Calculations on orthorhombic Sm$_2$Ru$_3$Ga$_5$ in Ibam with r2SCAN yield a crystal density of 8.75 g/cm3, an E$_{hull}$ (compound itself excluded from the hull) of 14 meV per atom and a density of states at the Fermi energy of 0.56 per eV per atom.
Calculations on rhombohedral Tl$_6$TeO$_6$ in R$\bar{3}$ with r2SCAN+U yield a formation enthalpy of -0.99 eV per atom.
With r2SCAN, we obtain for orthorhombic YHf$_3$Ir$_2$ in Fmm2 a formation enthalpy of -0.70 eV per atom.
Calculations on orthorhombic Sr$_2$Mn$_2$O$_5$ in Pbam (gap: G0W0, wavelength: 365, period: 100, width: 30, height: 150) with Meep, on r2SCAN+U with the gap of VASP's G0W0@r2SCAN yield a WGP extinction ratio at 365 nm of 11.6 dB and a 365 nm transmittance as a wire-grid polarizer of 77 %.
Calculations on a (010) slab of monoclinic ZnWO$_4$ with r2SCAN yield a surface formation energy of 0.47 J m⁻².
Calculations on rhombohedral UHfNb$_2$C$_4$ in R3m with r2SCAN yield a bulk modulus K of 234 GPa.
With r2SCAN, we obtain for triclinic Bi$_3$W$_2$AsO$_{12}$ in P1 a modulus of rigidity of 42 GPa and a tensile modulus of 101 GPa.
Calculations on KBe2(BO3)F2 in R32 with r2SCAN+rVV10 yield a net spin moment of 0.00 μB/atom.
With HSE06, we obtain for InGa2N3 in Cmc21 a frequency of the highest optical mode at Γ calculated with the HSE06 hybrid functional, neglecting LO–TO splitting of 680 1/cm, a HSE06 I$_{IR}$ of the most intense line of 1709 km/mol per formula unit, a volume-normalised total infrared band strength at the HSE06 level of 75.20 km/mol per Å³ and a HSE06-calculated ratio of the strongest infrared line's strength to the summed strength of all lines of 30 %.
Calculations on the (101) MgAg₂SiTe₄ surface in I-4 with r2SCAN+rVV10 yield a surface formation energy of 0.41 J m⁻².
With r2SCAN, we obtain for hexagonal Ti$_5$Al$_3$N in P6$_3$/mcm a bandwidth of hyperbolic dispersion of 0.00 eV, a C* of 5, a L* value of 78, an a* (redness/greenness) of 2, a colour coordinate b* of 5 and a minimum ħω_p over polarizations of 1.80 eV.
With r2SCAN0, we obtain for tetragonal Ag$_2$GaBS$_4$ in I$\bar{4}$ a formation enthalpy of -0.56 eV per atom.
With r2SCAN, we obtain for hexagonal Zr$_3$GaC$_2$ in P6$_3$/mmc a crystal density of 6.47 g/cm3.
Calculations on tetragonal YVO$_4$ in I4$_1$/amd (temperature: 300, mass of: Y, mass: 45.0) with Boltzmann equation in PET-MAD, on a structure that the potential relaxed and DFT didn't, with Y's mass set to 45 yield an average κ$_L$ at 300 K (MLIP, BTE, one element's mass modified) of 11.23 W/(m K), a lattice thermal conductivity along the most conductive direction at 300 K from the Boltzmann transport equation (machine-learned potential, atomic mass of one element changed) of 15.62 W/(m K), a lattice thermal conductivity along the least conductive direction at 300 K (BTE, machine-learned potential, atomic mass of one element changed) of 9.03 W/(m K), a ratio of maximum to minimum directional lattice thermal conductivity at 300 K from the Boltzmann transport equation with a machine learning potential and a modified atomic mass for one element of 1.73, an isotopically pure κ$_{lat}$ at 300 K (orientational average, phonon BTE, machine-learned force field, mass substitution on one element) of 11.25 W/(m K) and a mean frequency-normalised phonon broadening at 300 K from Boltzmann transport using an ML force field with one element's atomic mass artificially changed of 1.58 %.
Calculations on a (401) slab of orthorhombic Cu$_2$CdIn$_2$Se$_5$ in C222$_1$ with r2SCAN yield a surface formation energy of 0.43 J m⁻².
With HSE06, we obtain for monoclinic Ba$_3$Ga$_3$N$_5$ in C2/c a computed minimum vertical gap between the valence and conduction bands of 2.59 eV.
Calculations on orthorhombic Th$_2$Se$_3$ in Pnma with r2SCAN+rVV10 yield a computed band-gap energy of 0.00 eV.
Calculations on tetragonal Pb$_{15}$TiO$_{17}$ in I4mm with HSE06 yield a computed band-gap energy of 2.50 eV.
Calculations on Mg4VO5 in R-3m (temperature: 300) with Boltzmann equation in r2SCAN+U (remark: without scattering by spins) yield an orientation-averaged phonon thermal conductivity at T = 300 K from r²SCAN+U Boltzmann transport calculations of 26.34 W/(m K), a lowest directional κ$_L$ at 300 K (r2SCAN+U, phonon BTE) of 17.80 W/(m K) and a ratio of maximum to minimum directional lattice thermal conductivity at 300 K from the Boltzmann transport equation with r2SCAN+U of 1.72.
With HSE06, we obtain for wurtz-stannite AgCd$_2$GaS$_4$ a computed minimum vertical gap between the valence and conduction bands of 2.25 eV. Experimentally, it has an optical gap of 2.15 eV (orthorhombic, 300 K).
With DD-RSH-CAM with spin-orbit coupling, we obtain for orthorhombic Bi$_2$GeO$_5$ in Cmc2$_1$ a computed band-gap energy of 4.40 eV. In the lab, Bi2GeO5 (orthorhombic, Cmc21) shows an optical gap of 3.35 eV (powder, nanostructure, from absorption edge near 370 nm, nanosheet microflowers, UV-vis diffuse reflectance).
With r2SCAN, we obtain for a (021) slab of orthorhombic HfZr$_2$N in Cmc2$_1$ a surface formation energy of 2.18 J m⁻².
Calculations on GaAs with Boltzmann equation in r2SCAN yield a coherence fraction κ$_C$/(κ$_P$ + κ$_C$) at 300 K from r2SCAN BTE calculations of 0.28 %, a ratio of κ$_L$ in the most conductive direction to that in the least conductive at 300 K (Boltzmann transport, r²SCAN) of 1.00, a κ$_{lat}$ along the lowest-conductivity axis (T = 300 K, BTE, r²SCAN) of 44.28 W/(m K), an average frequency-normalised phonon linewidth at 300 K (Boltzmann transport, r2SCAN) of 0.47 %, an average lattice thermal conductivity at 300 K from the Boltzmann transport equation with r2SCAN of 44.28 W/(m K) and an isotropically averaged lattice contribution to the thermal conductivity for a crystallite size of 20 nm at 300 K (DFT, r2SCAN) of 7.31 W/(m K). Measurements on it find a thermal conductivity of 46 W/(m K) (typical value).
Calculations on Cu₄ErGe₂ in P4₂/mnm with r2SCAN yield a color coordinate difference a* − b* of -4.1.